Relaxed structures from a DFT study of Sn on Ga's site at the Ga core of the 30° Shockley partial in GaAs (F-43m)

They can include metastable forms and reference structures, such as a clean host or a free molecule. Learned potentials proposed many of the starting structures, and made any amorphous part.

The defect in the dipole's cell (As288Ga287Sn, charge -1), relaxed in r2SCAN:
576
Lattice="21.4436 -19.6645 0.9696 20.3312 19.6645 -0.8532 0 0 16.0337" pbc="T T T"
As 12.494 9.4 -0.366
Ga 28.726 10.245 -0.283
As 17.192 6.128 -0.192
As 24.15 6.128 -0.155
Ga 19.51 6.94 -0.156
Ga 26.453 6.95 -0.208
As 19.49 9.395 -0.166
As 26.429 9.398 -0.206
Ga 14.828 10.207 -0.238
Ga 21.806 10.213 -0.157
As 14.856 12.67 -0.208
As 21.814 12.667 -0.118
Ga 17.188 13.481 -0.132
Ga 24.127 13.492 -0.143
As 24.16 15.943 -0.065
Ga 15.154 0.391 0.032
As 17.251 15.939 -0.044
Ga 19.584 16.775 -0.013
As 12.893 -0.438 0.06
Ga 26.852 -2.863 0.227
Ga 12.952 -2.891 0.262
As 31.638 -3.593 0.39
Ga 10.731 -6.25 0.471
Ga 31.623 -6.084 0.492
As 10.717 -3.846 0.473
As 8.399 -6.992 0.606
Ga 6.134 -2.871 0.743
Ga 34.003 -2.872 0.852
As 6.216 -0.409 0.935
Ga 3.961 0.42 0.98
As 41.203 -0.425 1.112
Ga 38.929 0.417 1.166
As 4.229 2.876 1.213
As 34.293 -0.422 1.26
Ga 6.597 3.664 1.289
As 6.643 6.132 1.376
Ga 34.532 3.773 1.496
As 34.538 6.206 1.534
Ga 8.987 6.919 1.546
Ga 11.328 10.242 1.612
As 11.414 2.792 1.671
As 32.186 3.131 1.656
As 13.685 6.12 1.712
Ga 29.902 7.011 1.672
As 29.894 9.444 1.696
Ga 13.727 3.655 1.782
Ga 27.663 3.693 1.845
As 27.618 6.144 1.79
Ga 16.01 6.937 1.797
Ga 22.987 6.942 1.85
As 16 9.397 1.78
As 22.962 9.393 1.843
Ga 18.325 10.21 1.836
Ga 25.271 10.212 1.807
As 25.268 12.658 1.844
As 9.514 -0.613 1.946
As 29.912 -0.472 1.933
As 18.431 2.855 1.897
As 25.374 2.86 1.905
Ga 20.737 3.672 1.911
As 20.678 6.124 1.856
As 18.342 12.667 1.875
Ga 20.664 13.488 1.896
As 23.215 -0.42 2.041
Ga 11.703 0.357 2.043
Ga 18.574 0.404 2.043
Ga 25.508 0.409 2.002
As 20.714 15.943 1.981
Ga 23.034 16.779 1.964
As 16.288 -0.419 2.071
As 18.73 -16.785 2.209
Ga 21.049 -15.957 2.18
As 21.043 -3.686 2.183
Ga 16.4 -2.87 2.197
Ga 23.351 -2.871 2.186
As 21.11 -13.502 2.252
Ga 16.514 -12.656 2.309
Ga 23.434 -12.687 2.265
As 16.509 -10.211 2.331
As 23.451 -10.23 2.289
Ga 18.819 -9.401 2.287
Ga 25.777 -9.422 2.335
As 18.793 -6.951 2.267
As 25.763 -6.964 2.304
Ga 14.158 -6.149 2.334
Ga 21.103 -6.138 2.252
As 14.11 -3.701 2.271
As 28.035 -3.696 2.282
Ga 30.361 -2.882 2.329
Ga 28.087 -6.154 2.376
Sn 32.18 0.647 2.396
As 30.45 -10.264 2.478
Ga 11.883 -9.436 2.455
As 11.87 -7.005 2.476
As 32.794 -6.941 2.533
Ga 9.555 -2.964 2.461
Ga 7.241 -6.184 2.63
As 7.254 -3.751 2.699
Ga 35.137 -6.167 2.758
As 35.193 -3.705 2.849
Ga 37.554 -2.9 2.941
Ga 7.537 0.383 2.933
As 2.825 -0.421 2.974
Ga 0.55 0.419 3.035
As 37.809 -0.445 3.164
Ga 35.549 0.377 3.279
As 7.789 2.83 3.299
As 35.621 2.862 3.461
Ga 10.166 3.583 3.599
As 10.163 6.073 3.583
Ga 33.386 7.003 3.562
As 12.495 9.402 3.644
Ga 31.055 3.882 3.714
As 31.048 6.287 3.687
Ga 12.49 6.923 3.69
Ga 28.736 10.237 3.723
As 14.93 2.845 3.827
As 28.829 2.869 3.838
As 17.19 6.124 3.817
Ga 26.458 6.958 3.802
As 19.49 9.394 3.842
As 26.433 9.405 3.801
Ga 14.827 10.212 3.772
As 14.851 12.677 3.806
As 21.911 2.854 3.926
Ga 17.244 3.668 3.88
Ga 24.209 3.677 3.905
As 24.155 6.129 3.852
Ga 19.507 6.939 3.853
Ga 21.806 10.213 3.851
As 21.818 12.668 3.889
Ga 17.184 13.483 3.883
Ga 24.133 13.493 3.864
As 24.175 15.946 3.941
As 19.758 -0.417 4.05
Ga 22.048 0.403 4.034
Ga 28.876 0.394 3.992
As 17.24 15.94 3.979
Ga 19.572 16.775 4.001
As 12.806 -0.442 4.105
As 26.607 -0.427 4.056
Ga 15.094 0.395 4.054
As 22.187 -16.783 4.177
Ga 17.593 -15.957 4.233
Ga 24.525 -15.959 4.192
As 17.572 -3.689 4.203
As 24.527 -3.695 4.216
Ga 19.871 -2.868 4.175
As 17.645 -13.501 4.298
As 24.589 -13.501 4.271
Ga 19.96 -12.682 4.265
Ga 26.927 -12.697 4.338
As 19.97 -10.227 4.289
Ga 15.352 -9.401 4.346
Ga 22.287 -9.413 4.289
As 15.327 -6.957 4.329
As 22.267 -6.958 4.267
Ga 17.63 -6.138 4.271
Ga 24.586 -6.149 4.294
Ga 12.943 -2.89 4.274
Ga 26.841 -2.873 4.254
As 13.051 -10.231 4.436
As 26.953 -10.231 4.353
As 29.296 -6.942 4.407
As 31.655 -3.596 4.408
Ga 29.287 -9.42 4.457
Ga 10.7 -6.168 4.482
Ga 31.628 -6.087 4.501
As 10.664 -3.726 4.488
As 8.395 -6.989 4.613
Ga 6.162 -2.893 4.745
Ga 34.036 -2.866 4.857
As 6.313 -0.432 4.9
Ga 4.032 0.413 4.968
As 41.167 -0.425 5.141
Ga 32.251 0.654 5.082
Ga 38.887 0.416 5.217
As 4.243 2.873 5.216
As 34.386 -0.441 5.289
Ga 6.604 3.669 5.291
As 6.647 6.135 5.379
Ga 34.527 3.764 5.49
As 34.54 6.198 5.543
Ga 8.991 6.918 5.555
Ga 11.328 10.245 5.621
As 11.394 2.795 5.678
As 32.228 3.013 5.651
As 13.681 6.113 5.723
Ga 29.895 7.026 5.72
As 29.89 9.455 5.721
Ga 13.72 3.646 5.795
Ga 27.657 3.694 5.833
As 27.614 6.146 5.799
Ga 16.007 6.933 5.805
As 15.999 9.393 5.786
Ga 18.325 10.206 5.843
Ga 25.27 10.21 5.817
As 18.434 2.855 5.904
As 25.368 2.859 5.915
Ga 20.74 3.671 5.92
As 20.679 6.124 5.863
Ga 22.988 6.941 5.856
As 22.962 9.392 5.851
As 18.346 12.663 5.881
As 25.266 12.656 5.855
Ga 20.667 13.487 5.902
As 30.199 -0.372 5.956
Ga 18.587 0.404 6.035
Ga 25.467 0.407 6.047
As 20.72 15.942 5.984
Ga 23.04 16.782 5.966
As 16.304 -0.421 6.054
As 23.186 -0.424 6.066
Ga 11.59 0.361 6.082
As 18.721 -16.785 6.224
Ga 21.043 -15.956 6.193
As 21.037 -3.688 6.194
Ga 16.403 -2.872 6.198
Ga 23.344 -2.874 6.199
As 21.108 -13.5 6.263
Ga 16.513 -12.659 6.317
Ga 23.433 -12.682 6.275
As 16.508 -10.214 6.341
As 23.454 -10.224 6.298
Ga 18.817 -9.402 6.298
Ga 25.782 -9.414 6.345
As 18.79 -6.952 6.279
As 25.775 -6.952 6.313
Ga 14.161 -6.151 6.338
Ga 21.099 -6.14 6.263
As 14.114 -3.704 6.273
As 28.068 -3.665 6.29
Ga 30.396 -2.813 6.332
Ga 11.882 -9.436 6.45
Ga 28.102 -6.131 6.384
As 30.451 -10.265 6.488
As 11.871 -7.005 6.451
As 32.79 -6.94 6.546
Ga 7.239 -6.191 6.642
Ga 9.54 -2.971 6.555
As 7.241 -3.759 6.726
Ga 35.131 -6.157 6.775
As 35.176 -3.694 6.881
Ga 37.531 -2.883 6.96
As 9.574 -0.605 7.01
As 2.853 -0.418 6.954
Ga 0.578 0.418 7.02
Ga 7.399 0.396 6.964
As 37.71 -0.422 7.205
As 7.766 2.832 7.308
Ga 35.428 0.448 7.351
As 35.606 2.904 7.484
Ga 10.156 3.574 7.617
As 10.158 6.066 7.595
Ga 33.377 6.996 7.569
Ga 31.069 3.751 7.696
As 31.069 6.194 7.682
Ga 12.486 6.922 7.699
As 12.494 9.401 7.652
Ga 28.725 10.247 7.737
As 14.938 2.842 7.835
As 28.805 2.891 7.84
As 17.192 6.127 7.825
Ga 26.453 6.949 7.813
As 26.429 9.397 7.81
Ga 14.827 10.208 7.779
As 14.855 12.672 7.81
Ga 28.976 0.449 7.931
As 21.91 2.853 7.937
Ga 17.246 3.672 7.887
Ga 24.209 3.678 7.916
As 24.149 6.128 7.863
Ga 19.51 6.94 7.861
As 19.49 9.395 7.851
Ga 21.806 10.213 7.86
As 21.814 12.667 7.898
Ga 17.188 13.483 7.886
Ga 24.127 13.492 7.874
As 26.686 -0.411 8.031
Ga 15.154 0.391 8.048
As 17.25 15.939 7.974
As 24.16 15.943 7.951
Ga 19.583 16.775 8.004
As 12.893 -0.438 8.077
As 19.734 -0.418 8.066
Ga 22.024 0.401 8.054
As 22.194 -16.784 8.181
Ga 17.588 -15.952 8.249
Ga 24.53 -15.96 8.195
As 17.563 -3.688 8.214
As 24.537 -3.686 8.221
Ga 19.863 -2.869 8.185
As 17.644 -13.497 8.309
As 24.592 -13.502 8.276
Ga 19.958 -12.68 8.276
Ga 26.93 -12.7 8.345
As 19.973 -10.225 8.298
Ga 22.29 -9.41 8.298
As 15.318 -6.96 8.34
As 22.273 -6.955 8.274
Ga 17.622 -6.138 8.281
Ga 24.591 -6.142 8.3
Ga 12.952 -2.891 8.278
Ga 26.852 -2.861 8.254
As 13.038 -10.228 8.444
As 26.953 -10.233 8.361
Ga 15.344 -9.406 8.355
As 29.294 -6.939 8.416
As 31.644 -3.591 8.417
Ga 29.286 -9.417 8.464
Ga 10.731 -6.249 8.488
Ga 31.622 -6.077 8.511
As 10.717 -3.845 8.49
As 8.398 -6.99 8.623
Ga 6.134 -2.871 8.759
Ga 34.002 -2.81 8.878
As 6.218 -0.409 8.952
Ga 3.963 0.42 8.997
As 41.203 -0.426 9.128
Ga 38.927 0.414 9.187
As 4.23 2.876 9.23
As 34.161 -0.366 9.296
Ga 6.598 3.664 9.306
As 6.643 6.132 9.392
Ga 34.492 3.756 9.524
As 34.531 6.193 9.554
Ga 8.988 6.92 9.563
Ga 11.328 10.246 9.629
As 11.415 2.792 9.688
As 32.192 3 9.692
As 13.686 6.12 9.729
Ga 29.903 7.012 9.693
As 29.893 9.445 9.714
Ga 13.727 3.655 9.799
As 27.619 6.143 9.807
Ga 16.01 6.937 9.813
As 16 9.396 9.796
Ga 25.27 10.213 9.824
As 18.43 2.855 9.914
As 25.376 2.859 9.923
Ga 20.736 3.672 9.927
Ga 27.667 3.69 9.867
As 20.678 6.124 9.873
Ga 22.987 6.942 9.867
As 22.962 9.393 9.86
Ga 18.325 10.21 9.852
As 18.342 12.667 9.891
As 25.268 12.659 9.86
Ga 20.664 13.488 9.912
As 9.514 -0.612 9.963
As 30.042 -0.408 9.969
Ga 25.508 0.407 10.024
As 20.714 15.943 9.997
Ga 23.034 16.779 9.98
As 16.287 -0.419 10.088
As 23.214 -0.42 10.059
Ga 11.703 0.357 10.06
Ga 18.572 0.404 10.059
As 18.731 -16.787 10.228
Ga 21.048 -15.957 10.198
As 21.042 -3.686 10.199
Ga 16.4 -2.87 10.214
Ga 23.35 -2.871 10.204
As 21.111 -13.501 10.27
Ga 16.505 -12.663 10.328
Ga 23.434 -12.685 10.282
As 16.506 -10.216 10.348
As 23.453 -10.228 10.306
Ga 18.816 -9.403 10.305
As 18.792 -6.953 10.284
As 25.768 -6.959 10.321
Ga 21.102 -6.139 10.269
As 14.11 -3.701 10.288
As 28.048 -3.681 10.299
Ga 30.365 -2.824 10.337
Ga 25.778 -9.418 10.352
Ga 14.158 -6.149 10.351
Ga 28.092 -6.14 10.393
Ga 32.167 0.659 10.384
As 30.45 -10.263 10.495
Ga 11.882 -9.435 10.472
As 11.87 -7.004 10.493
As 32.793 -6.938 10.55
Ga 9.556 -2.963 10.478
Ga 7.241 -6.183 10.647
As 7.254 -3.75 10.716
Ga 35.135 -6.156 10.771
As 35.192 -3.695 10.858
Ga 7.538 0.383 10.95
Ga 37.549 -2.892 10.956
As 2.826 -0.421 10.99
Ga 0.552 0.419 11.05
As 37.784 -0.437 11.171
Ga 35.507 0.369 11.26
As 7.789 2.83 11.316
As 35.619 2.857 11.474
Ga 10.166 3.584 11.616
As 10.163 6.073 11.6
Ga 33.38 7.005 11.574
Ga 31.078 3.859 11.7
As 31.051 6.271 11.696
Ga 12.49 6.924 11.706
As 12.495 9.403 11.66
Ga 28.736 10.24 11.739
As 14.93 2.846 11.844
As 17.189 6.124 11.834
Ga 26.457 6.96 11.816
As 26.432 9.406 11.817
Ga 14.827 10.213 11.787
As 14.851 12.678 11.817
As 21.91 2.854 11.942
As 28.838 2.868 11.854
Ga 17.244 3.668 11.897
Ga 24.207 3.677 11.919
As 24.155 6.129 11.868
Ga 19.507 6.939 11.87
As 19.49 9.394 11.859
Ga 21.806 10.214 11.868
As 21.818 12.668 11.906
Ga 17.183 13.485 11.898
Ga 24.133 13.493 11.881
Ga 22.046 0.403 12.049
Ga 28.904 0.388 11.986
As 17.239 15.942 11.991
As 24.174 15.946 11.958
Ga 19.572 16.775 12.017
As 12.806 -0.442 12.123
As 19.756 -0.417 12.066
As 26.624 -0.421 12.067
Ga 15.094 0.395 12.071
As 22.188 -16.783 12.193
Ga 17.583 -15.959 12.248
Ga 24.525 -15.959 12.208
As 17.572 -3.689 12.22
As 24.529 -3.693 12.231
Ga 19.87 -2.868 12.191
As 17.645 -13.503 12.314
As 24.59 -13.501 12.288
Ga 19.958 -12.682 12.281
As 19.97 -10.227 12.306
Ga 22.287 -9.412 12.306
As 15.327 -6.957 12.346
As 22.268 -6.957 12.283
Ga 17.629 -6.138 12.288
Ga 24.587 -6.147 12.309
Ga 12.943 -2.889 12.291
Ga 26.842 -2.866 12.265
Ga 26.927 -12.696 12.355
As 26.954 -10.229 12.369
Ga 15.351 -9.402 12.362
As 29.298 -6.938 12.422
As 31.657 -3.586 12.414
As 13.05 -10.23 12.452
Ga 29.288 -9.416 12.473
Ga 10.7 -6.167 12.499
Ga 31.627 -6.074 12.514
As 10.664 -3.725 12.505
As 8.395 -6.987 12.629
Ga 6.162 -2.893 12.763
Ga 34.038 -2.852 12.866
As 6.313 -0.432 12.917
Ga 32.249 0.655 12.868
Ga 4.032 0.413 12.985
As 41.164 -0.424 13.152
Ga 38.883 0.415 13.216
As 4.243 2.873 13.233
As 34.367 -0.432 13.282
Ga 6.604 3.669 13.307
As 6.647 6.135 13.395
Ga 34.513 3.767 13.488
As 32.231 2.979 13.642
As 34.54 6.201 13.553
Ga 8.991 6.918 13.571
Ga 11.327 10.246 13.637
As 11.394 2.795 13.695
As 13.681 6.113 13.739
Ga 29.897 7.026 13.721
As 29.891 9.455 13.734
Ga 13.72 3.646 13.812
Ga 27.656 3.698 13.831
As 27.614 6.149 13.813
Ga 16.007 6.933 13.822
As 15.999 9.394 13.802
Ga 25.27 10.21 13.834
As 18.434 2.855 13.922
As 25.367 2.86 13.929
Ga 20.739 3.672 13.936
As 20.679 6.124 13.88
Ga 22.988 6.941 13.872
As 22.962 9.392 13.868
Ga 18.325 10.207 13.86
As 18.345 12.664 13.896
As 25.266 12.656 13.872
Ga 20.666 13.488 13.919
As 30.239 -0.353 13.952
Ga 25.468 0.407 14.048
As 20.719 15.943 14
Ga 23.04 16.782 13.983
As 16.304 -0.421 14.071
As 23.187 -0.423 14.079
Ga 11.589 0.361 14.099
Ga 18.587 0.405 14.052
As 18.722 -16.786 14.236
Ga 21.043 -15.957 14.208
As 21.038 -3.688 14.211
Ga 16.403 -2.872 14.215
Ga 23.345 -2.873 14.213
As 21.109 -13.5 14.278
Ga 16.512 -12.658 14.33
Ga 23.433 -12.681 14.291
As 23.455 -10.224 14.314
Ga 18.817 -9.401 14.314
As 18.79 -6.952 14.295
As 25.776 -6.951 14.329
Ga 21.1 -6.139 14.279
As 14.114 -3.704 14.29
As 28.071 -3.663 14.3
Ga 30.391 -2.788 14.327
As 16.508 -10.213 14.357
Ga 25.782 -9.413 14.361
Ga 14.161 -6.15 14.354
Ga 28.103 -6.128 14.397
As 30.451 -10.265 14.503
Ga 11.882 -9.435 14.465
As 11.871 -7.004 14.467
As 32.79 -6.938 14.558
Ga 9.54 -2.971 14.573
Ga 7.239 -6.191 14.659
As 7.241 -3.758 14.743
Ga 35.132 -6.163 14.787
As 35.182 -3.701 14.882
Ga 37.534 -2.884 14.974
As 9.574 -0.605 15.03
As 2.851 -0.418 14.97
Ga 0.575 0.418 15.034
Ga 7.398 0.396 14.981
As 37.721 -0.422 15.215
Ga 35.447 0.464 15.295
As 7.765 2.832 15.325
As 35.607 2.913 15.482
Ga 10.156 3.573 15.633
Ga 31.056 3.76 15.639
As 10.158 6.066 15.612
Ga 33.38 6.998 15.577
As 31.068 6.201 15.689
Ga 12.486 6.921 15.715
As 28.799 2.899 15.848
Ga 28.961 0.461 15.874
As 14.938 2.842 15.852
Ga 17.246 3.672 15.904
Ga 24.209 3.678 15.928
As 26.68 -0.411 16.038
As 21.91 2.853 15.953
As 19.736 -0.418 16.083
Ga 22.026 0.401 16.068
As 22.194 -16.784 16.197
Ga 24.53 -15.96 16.212
As 17.564 -3.687 16.231
As 24.536 -3.686 16.237
Ga 19.864 -2.869 16.201
Ga 17.593 -15.95 16.259
As 17.645 -13.495 16.323
As 24.592 -13.502 16.292
Ga 19.96 -12.679 16.291
As 19.973 -10.224 16.314
Ga 22.29 -9.41 16.314
As 22.273 -6.954 16.291
Ga 17.623 -6.138 16.297
Ga 24.592 -6.143 16.315
Ga 26.93 -12.701 16.362
As 26.953 -10.234 16.377
Ga 15.345 -9.405 16.37
As 15.319 -6.959 16.356
As 29.293 -6.941 16.431
As 13.038 -10.227 16.46
Ga 29.286 -9.419 16.48
